formula  symmetry  theory  result
La$_{3}$Mg$_{3}$Ir$_{2}$Pd  P$\bar{6}$2m  r²SCAN  interband ε2 (0.5 eV) 99; interband ε2 (0.75 eV) 59; interband ε2 (1 eV) 41; interband ε2 (1.25 eV) 31; interband ε2 (1.5 eV) 22; interband ε2 (2 eV) 17
MgZr5Rh6  Immm  r²SCAN  interband ε2 (3 eV) 14; interband ε2 (5 eV) 13
Yb4Mg4Fe3H22  P-43m  r²SCAN  interband ε2 (3 eV) 1.6; interband ε2 (5 eV) 2.7
Co$_{2}$TeSe$_{3}$  C2/m  r2SCAN+rVV10  interband ε2 (0.5 eV) 51; interband ε2 (0.75 eV) 29; interband ε2 (1 eV) 24; interband ε2 (1.25 eV) 24; interband ε2 (1.5 eV) 19; interband ε2 (2 eV) 17
Mo$_{4}$P$_{3}$  Pnma  r²SCAN  interband ε2 (3 eV) 18; interband ε2 (5 eV) 12
La$_{2}$RuAgZn  P2$_{1}$/m  r²SCAN  interband ε2 (3 eV) 13; interband ε2 (5 eV) 5.9
BaY$_{4}$Al$_{5}$  P4/mmm  r²SCAN  interband ε2 (0.5 eV) 32; interband ε2 (0.75 eV) 17; interband ε2 (1 eV) 23; interband ε2 (1.25 eV) 27; interband ε2 (1.5 eV) 34; interband ε2 (2 eV) 26
Ca$_{12}$PtZn$_{6}$  Im$\bar{3}$  r²SCAN  interband ε2 (3 eV) 3.5; interband ε2 (5 eV) 2.7
Ca5MgCu  P4/mmm  r²SCAN  interband ε2 (0.5 eV) 61; interband ε2 (0.75 eV) 36; interband ε2 (1 eV) 32; interband ε2 (1.25 eV) 24; interband ε2 (1.5 eV) 15; interband ε2 (2 eV) 5.8
CaInGa2  P4/mmm  r²SCAN  interband ε2 (0.5 eV) 82; interband ε2 (0.75 eV) 52; interband ε2 (1 eV) 63; interband ε2 (1.25 eV) 46; interband ε2 (1.5 eV) 31; interband ε2 (2 eV) 16
MgPd$_{6}$Pt  P4/mmm  r²SCAN  interband ε2 (3 eV) 11; interband ε2 (5 eV) 5.1
CaPtSn  Pnma  r²SCAN  interband ε2 (0.5 eV) 64; interband ε2 (0.75 eV) 49; interband ε2 (1 eV) 27; interband ε2 (1.25 eV) 21; interband ε2 (1.5 eV) 18; interband ε2 (2 eV) 11